formula; case; functional; remark; Gibbs free energy increase at 25 °C between the two points that define the ωB97M-V barrier [kJ mol⁻¹]
aqueous-phase hydrolytic cleavage of the Si–F bond of Si(OH)3-F with H3O⁺ as the acid; 2 extra explicit H2O, [etchant] = 1 M, associative pathway; B3LYP-D4/C-PCM; "this method missed its lab check; probably too high, as the hydronium must stay beside the bond"; 89.8
the aqueous cleavage of the Ti-N bond of Ti(OH)3-NH2 (a cluster model of the oxidised surface of a nitride of Ti) by HCl; 3 further explicit waters, etchant at 1 mol/L, its parts already together, a path on which the metal first binds the new group; B3LYP-D4/C-PCM; "this method missed its lab check; the metal has fewer neighbors than in many solids, so may react far more easily than its film; the metal may hold too few waters; ωB97M-V's barriers on metals are below measured ones"; 41.8
F⁻-induced Si–O bond scission in the SiO2 model cluster SiF3-OSiH3 in water; 1 M etchant, no further explicit water, associative path; B3LYP-D4/C-PCM; "this method missed its lab check; rough, as its top isn't a saddle; with so few waters the barrier may be far off"; 160.0
reaction of H2O2 with ZrF3–OZr(OH)3 (model compound for ZrO2) in water that cleaves the Zr–O linkage but not the reagent's O–O bond; pathway with the entering group first bound to the metal, at 1 M etchant with 3 more explicit waters; B3LYP-D4/C-PCM; "this method missed its lab check; the metal has fewer neighbors than in many solids, so may react far more easily than its film; the metal may hold too few waters; ωB97M-V's barriers on metals are below measured ones; forms with a further bridge, which can be much lower, were left out"; 39.7